Calculated properties

With harmonic transition-state theory on r2SCAN+rVV10//rev-vdW-DF2, we obtain for the reaction Ni(CH2CHCH2)(Cp)* → Ni(cyclo[CCHCHCHCH])(CH2CHCH2)* + H* on Ni/Si-terminated NiSi(111) precovered with 1.7 CH2CHCH2 per nm² (slab cell with a surface area of 1.16 nm²) (remark: the same calculation in rev-vdW-DF2 missed its lab check on clean surfaces' barriers; the barrier may be far too high, as the path may not begin at the reactant's lowest pose; may be too fast, as any rise to the separated fragments isn't counted) a log10 k_fwd (s⁻¹) at 200 °C of 4.8, a log10 k_fwd (s⁻¹) at 300 °C of 6.2, a log10 k_fwd (s⁻¹) at 400 °C of 7.2 and a log10 of the unblocked reaction probability per gas-surface encounter at 300 °C (no blocking by the layer) of 0.0.

With r2SCAN meta-GGA, we obtain for a Zn atom (bonded to 4 O; 3.55 Å from the defect) at interstitial H (charge -1; as a hydroxyl; nearest metals Ga at 2.4 Å, Ga at 2.6 Å, Ga at 2.9 Å, Zn at 3.0 Å and Ga at 3.1 Å) in amorphous Ga-Zn mixed oxide with a molar Ga-to-Zn ratio of 2:1 (remark: such values missed their lab check; a learned potential made the glass; metals trap two of the electrons) a ⁶⁷Zn quadrupolar coupling constant C_Q of 12.5 MHz and a quadrupolar asymmetry of 0.54.

With RPBE//r2SCAN+rVV10, we obtain for the reaction Zr(NH2)* + F* + NH3(g) → Zr(NH2)2* + HF(g) at a top Zr atom (originally bonded to 6 F; already out on the surface, 6.4 Å from its lattice site) on fluorinated m-ZrO2(-111), F areal density 18.0 × 10¹⁴ cm⁻² (after surface restructuring, in a cell of 1.33 nm²) (remark: not checked against measurements; a state may be metastable; includes a rearrangement of the surface; the surface has many rebuilt forms, and lower ones may exist; the surface is metastable, as it has a lower form) a reaction energy of ligand uptake of 0.93 eV.

With r2SCAN+rVV10, we obtain for SiH2I2 on GaN(0001) with 75% of top Ga sites capped by OH and 25% by H2O (associative (non-dissociative) adsorption at 0.95 nm⁻²) (remark: not checked against measurements; the slab has an unscreened polarization field; the surface is metastable, as it has a lower form; at best metastable, as a reacted form is lower in r2SCAN+rVV10; a bond of the surface opens) an E_ads (negative for stable adsorption) of -0.84 eV.

With PBEsol on r2SCAN geometries, we obtain for Bi diffusion by exchange with a vacancy in trigonal Ni2Al3 in P-3m1, #164 (substituting for Al, as a complex with a vacant Al site) (remark: the same calculation in r2SCAN missed its lab check; an upper bound) an activation energy of diffusion at a fixed vacancy concentration of 0.45 eV.

With HSE06 on r2SCAN geometries, we obtain for an O atom (bonded to 1 In and 2 Zn; 2.75 Å from the defect) at an O vacancy holding one H (charge -1; as H on metal; the missing O was bonded to 1 In, 1 Ga and 2 Zn; nearest metals Ga at 1.7 Å, Zn at 1.9 Å, In at 2.1 Å, Zn at 2.2 Å and Zn at 3.4 Å) in amorphous phase of InGaZnO4 (270 K/ps quench) (remark: such values missed their lab check; a learned potential made the glass; metals trap two of the electrons, and in HSE06 such forms are almost never as stable as charge +1) a ¹⁷O C_Q of 3.00 MHz.

Calculations on the N_O centre near the interface of Al2O3-capped GaN(0001) (1.1 Å into the amorphous Al2O3 from interface 1, the Ga face, (0001), of GaN against Al2O3, at a site bonded to 2 Al + 1 Ga, Fermi level at the VBM of GaN, against N2 molecules and O2 molecules) with r2SCAN meta-GGA (remark: one site in one model; not checked against measurements) yield an E_f (q = 0) of 4.58 eV and an E_f (q = -1) of 5.67 eV.

Calculations on near-interfacial O_i defect in a SiO2/Si3N4 stack (3.0 Å into the amorphous SiO2 from interface 1, bonded to 2 Si at charge 0, bonded to 2 Si at charge -2, Fermi level at the VBM of amorphous Si3N4, against O2 molecules) with HISS (remark: one site in one model; not converged with the cell's size; not checked against measurements) yield an E_f (q = -2) of 5.39 eV.

Calculations on an O atom (bonded to 3 In and 1 Ga; 3.05 Å from the defect) at interstitial H (charge +1; as a hydroxyl; nearest metals In at 2.5 Å, In at 2.7 Å, In at 2.9 Å, In at 3.0 Å and In at 3.1 Å) in amorphous In-Ga mixed oxide with a molar In-to-Ga ratio of 3:1 with r2SCAN meta-GGA (remark: such values missed their lab check; a learned potential made the glass) yield a ¹⁷O C_Q of 2.82 MHz and a quadrupolar asymmetry of 0.80.

Calculations on N2H4 adsorbed on Ru(10-15) precovered with 8.9 NH per nm² (1.35 nm² cell) with optB88-vdW//rev-vdW-DF2 (remark: the same calculation in rev-vdW-DF2 missed its lab check on clean surfaces) yield an adsorption energy (negative values indicate binding) of -1.04 eV and a shift in adsorption energy vs. the clean surface (positive if weaker) of 0.96 eV.

With rev-vdW-DF2//r2SCAN+rVV10, we obtain for the ligand transfer F* + Si(CH3)3(NMe2) → NMe2* + SiF(CH3)3, which hands NMe2 to a top Hf atom (originally bonded to 5 F and 3 O) on fluorinated m-HfO2(-111), F areal density 18.3 × 10¹⁴ cm⁻² (1.31 nm² slab cell) (remark: not checked against measurements; the starting site has a lower form; the surface is metastable, as it has a lower form) an E_ads before reaction (negative = bound) of -0.49 eV, a ΔE (separated reactants → separated products) of 0.11 eV, an energy of reaction from the isolated reactants to the adsorbed products, without desorption of -0.31 eV, a product desorption energy of 0.42 eV and an E_rxn for the most stable form of the surface found, isolated reactants to isolated products of -0.07 eV.

With DD-r2SCAN, we obtain for a Ti–vacancy defect pair (Ti_Si–V_N) in β-Si3N4 in P63/m, #176 (on N bonded to 3 Si at 1.73 Å on average, magnetization 0 μB per cell at charge +3 and 1 μB per cell at charge +2, not the lowest-energy form at charge +2) (remark: it has rearranged away from the named sites; one charge is never the lowest (negative U)) a charge-state transition level (3+/2+) referenced to the VBM of 1.65 eV and a charge-state transition level (3+/2+) under the CBM of 5.30 eV.

Calculations on an Al–P defect pair (Al_Si–P_Si) in tetragonal ZrSiO4 in I41/amd, #141 (charge +1, spin 1/2, about Cs symmetry, nucleus: P with 4 O at 1.54 Å, part of the defect, 5.24 Å from the atom with the most spin) with HSE06 hybrid DFT (remark: the isotropic part lacks core polarization) yield an A_iso(³¹P) of -0.05 MHz and a ³¹P dipolar HFC A_dip (A∥ = A_iso + 2A_dip) of 0.21 MHz.

With HSE06 hybrid DFT, we obtain for Zr on the In site in cubic InAl3P4 in P-43m, #215 (chemically ordered alloy, elemental reservoirs (Δμi = 0 for all species)) (remark: a hybrid suits this metal reservoir poorly; not checked against measurements) a defect formation energy E^f for a mid-gap Fermi level of -0.15 eV, an energetically most favorable charge state, Fermi level halfway between VBM and CBM of 1 e, a defect formation energy of the +1 charge state for EF at the valence band edge of -1.35 eV and a defect formation energy of the 0 charge state for EF at the valence band edge of 0.36 eV.

With LAK on r2SCAN geometries, we obtain for an In atom (bonded to 6 O; 3.85 Å from the defect) at an O vacancy (charge +2; the missing O was bonded to 4 In; nearest metals In at 2.3 Å, In at 2.4 Å, In at 2.6 Å, In at 2.7 Å and Ga at 3.3 Å) in a-In–Ga–Zn–O with cation ratio In:Ga:Zn = 3:2:1 (remark: such values missed their lab check, which had only other elements; a learned potential made the glass; the structure isn't a minimum in HSE06) a ¹¹⁵In NQCC (C_Q) of -306 MHz.

Calculations on a surface Ti atom (bonded to 5 N, and to F of the adsorbate; 0.1 Å below the adsorbate-free surface's top heavy atom; one of 2 alike) beside intact adsorbed CH2F2 on clean TiN(100) (coverage 0.86 × 10¹⁴ cm⁻²) with r2SCAN+rVV10 yield a smallest bonded Ti–N distance of 2.01 angstrom, a longest Ti–N bond of 2.12 angstrom and a Ti–F bond length to the adsorbate of 2.54 angstrom.

Calculations on the reaction RhF6* + H* → RhF5* + HF* on Rh(111) precovered with 9.9 H per nm² (1.01 nm² cell) with harmonic transition-state theory on optB88-vdW//rev-vdW-DF2 (remark: the same calculation in rev-vdW-DF2 missed its lab check on clean surfaces' barriers; the barrier may be too low, as DFT didn't follow the whole path; DFT didn't follow the whole path; may be too fast, as any rise to the separated fragments isn't counted) yield a log10 of the forward reaction rate per site in s⁻¹ at unit coverages and 200 °C of 5.0, a log10 of the forward reaction rate per site in s⁻¹ at unit coverages and 300 °C of 6.5 and a log10 of the forward reaction rate per site in s⁻¹ at unit coverages and 400 °C of 7.5.

Calculations on the band of the bend of NH bonded to three Al (the 3rd highest in wavenumber of 4 such; one mode per cell) at the reacting site after the step N-H* + HfCl4 → N-HfCl3* + HCl on AlN(10-10) surface with each top-layer Al capped by one NH2 and each top-layer N by one H (0.9 nm² per periodic cell) with rev-vdW-DF2 (remark: the product may have lower forms) yield a ν̃_harm of 943 cm⁻¹.

With r2SCAN+rVV10, we obtain for a gain peak (mostly the symmetric C-H stretch of CH3 bonded to Si) in the infrared difference spectrum (after less before, reacting groups only, field normal to the surface, 20 cm-1 line width) of the step Ge-H* + SiMe3(NMe2) → Ge-SiMe3* + HNMe2 on 2×1-reconstructed (100) face of germanium with one hydrogen atom chemisorbed on every dimer atom (1.3 nm² per periodic cell) (remark: not checked against measurements; the product may have lower forms) a gain in integrated IR intensity per cell, taken as that of one line of matching height of 6.4 km/mol.

With rev-vdW-DF2//r2SCAN+rVV10, we obtain for the reaction 1/2 F2(g) → F(surface) on initially unpassivated palladium (111) surface with fluorine adsorbed to an areal density of 3.8 atoms/nm² (0.79 nm² slab cell) (remark: r2SCAN+rVV10 missed its lab check; its electronic state is in doubt; r2SCAN+rVV10's magnetism here may be an artefact) a mean reaction energy between zero coverage and this coverage of -2.14 eV and a mean reaction energy between 1.3 nm⁻² and this coverage of -2.14 eV.

With binary-encounter-Bethe (BEB) theory on G0W0 levels//ωB97X-D3(BJ), we obtain for gaseous AlH2(NH3) (name: amminedihydridoaluminium) (remark: not checked against measurements) an electron energy at the ionization cross section maximum of 54 eV.

With HSE06 on r2SCAN geometries, we obtain for an O atom (bonded to 2 In and 1 Ga; 3.99 Å from the defect) at interstitial H (charge -1; as H on metal; nearest metals In at 1.9 Å, Ga at 1.9 Å, Zn at 2.0 Å, Ga at 3.1 Å and Ga at 3.3 Å) in a-In–Ga–Zn–O with cation ratio In:Ga:Zn = 1:3:2 (remark: such values missed their lab check; a learned potential made the glass; usually not the lowest form at this charge) a ¹⁷O C_Q of 6.11 MHz.

Calculations on Re on the Ti site in tetragonal SrTiO3 (spin-polarized, total moment 0 μB at charge state +3 and 1 μB at charge state +2) with DD-r2SCAN (remark: depends on the cell's size; may include a distortion of the host itself; such values missed their lab check) yield a ΔE_rel at q = +3, initial geometry q = +2 of 0.96 eV, a S (q = +3, from the q = +2 geometry) of 18, an energy of the effective phonon mode at charge +3, 1D configuration coordinate for the +3/+2 transition of 45 meV, a ΔE_rel at q = +2, initial geometry q = +3 of 0.93 eV, a S (q = +2, from the q = +3 geometry) of 17 and an energy of the effective phonon mode at charge +2, 1D configuration coordinate for the +3/+2 transition of 45 meV.

With PBEsol ΔSCF on r2SCAN+rVV10 geometries, we obtain for a C atom (bonded to 3 H and N; one of 6 alike) of intact adsorbed SiH(NMe2)3 on bare RuAl(110) (coverage 1.00 per nm²) (remark: not checked against measurements; at best metastable, as a reacted form is lower; the hole is probably overscreened in this small cell) a ΔBE(C 1s) vs. C bonded to 3 H and N in SiH(NMe2)3(g) (adsorbate-free surface work function added) of -0.38 eV.

With r2SCAN+rVV10, we obtain for a Nb atom (bonded to 5 Cl, and to O of the surface) of intact adsorbed NbCl5 on Si(100)-(2×1) with every dimer capped by one OH and one H, the OH groups aligned on one side of the row (coverage 0.85 × 10¹⁴ cm⁻²) (remark: the surface is metastable, as it has a lower form) a smallest bonded Nb–Cl distance of 2.27 angstrom, a longest Nb–Cl bond of 2.39 angstrom, a Nb–O bond length to the surface of 2.19 angstrom and a perpendicular height above the outermost heavy atom of the adsorbate-free substrate of 1.8 angstrom.

With r2SCAN meta-GGA, we obtain for an O atom (bonded to 4 In; 2.97 Å from the defect) at interstitial H (charge -1; as a hydroxyl; nearest metals Zn at 2.3 Å, Zn at 2.5 Å, In at 2.8 Å, Zn at 3.3 Å and In at 3.3 Å) in amorphous In-Zn mixed oxide with a molar In-to-Zn ratio of 1:1 (remark: such values missed their lab check; a learned potential made the glass; it may ionize in a larger cell; metals trap two of the electrons, and in HSE06 such forms are almost never as stable as charge +1) a ¹⁷O C_Q of -3.18 MHz and a quadrupolar asymmetry of 0.54.

With HSE06 hybrid DFT, we obtain for O on F's site next to a vacancy of F in CaF2 in Fm-3m (in its lowest form at each charge) (remark: not checked against measurements) a charge-state transition level (1+/0) referenced to the VBM of 3.72 eV, a pressure coefficient of ε(+1/0) − EV of -11 meV/GPa and a pressure derivative of the (+1/0) level depth below the conduction-band minimum of 87 meV/GPa.

With r2SCAN+rVV10, we obtain for the reaction Hf-O + CH3OH → Hf-OCH3 + H-O of one molecule with one Hf-O bond in amorphous HfSiO4 (at one 1.87 Å bond picked for a low product, with the attacked Hf bonded to 6 O, and the leaving O to 2 Hf at an angle of 149° to the bond) (remark: barely checked against measurements; a learned potential made the glass; other bonds change too; probably about 0.2 eV too low, to judge by coupled cluster on molecules; the search is unsure in glasses with a metal; the attacked bond doesn't fully break) an energy of the transition state with respect to the separated reactants (free molecule and glass) of -0.15 eV and a barrier height from the molecule's lowest-energy configuration adjacent to the bond of 0.35 eV.

With LAK, we obtain for Ti on Al's site in a stack of amorphous Al2O3 between Mo(110) electrodes with 6.2 more O per nm² (within the amorphous Al2O3 layer, d = 9.4 Å from the electrode's outermost plane, interface 2, 4 O neighbours, 8.9×10¹³ cm^-2) (remark: one site in one model; not checked against measurements) a formation energy at the electrode's Fermi level (against hcp Ti and fcc Al) of 1.12 eV.

Calculations on a neutral Te atom on Si's site in biaxially strained (+1.5%) clean Si(001)-(2×1) (in-plane supercell area 2.44 nm²) with rev-vdW-DF2//r2SCAN+rVV10 (remark: r2SCAN+rVV10 missed its lab check; its electronic state is in doubt; may include the trapping of the dopant's carrier) yield a ΔE_seg (L9 → L2), <0 favourable of -1.08 eV, a segregation energy from the ninth to the third atomic layer (between the dimer rows), negative if favourable of -0.68 eV, a segregation energy from the ninth to the third atomic layer (under a dimer row), negative if favourable of -0.68 eV, an E_seg, 9th → 4th layer, between dimer rows (negative if favorable) of -0.61 eV and a sixth-layer segregation energy, referenced to the ninth layer, negative if favourable of -0.31 eV.

Calculations on Na adatom on clean anatase-TiO2(101), single-adatom limit with HSE06+D3(BJ)//r2SCAN+rVV10 (remark: the same calculation in r2SCAN+rVV10 missed its lab check on metal adatoms; the program warned about an electronic state) yield an E_ads (vs. isolated atom, negative = bound) of -2.462 eV.

With r2SCAN + one-dimensional multiphonon theory with HSE06 coupling, we obtain for a Sn–vacancy defect pair (Sn_Ga–V_As) in GaAs (spin-polarized, total moment 0 μB at charge state +2 and 1 μB at charge state +1) (remark: one charge is never the lowest (negative U); the carrier changes its orbital on the way; from an extrapolated curve; such values missed their lab check badly, and real capture can be far faster) an electron-capture cross section of the +2 charge state at 300 K, direct multiphonon process of 2.9e-14 cm².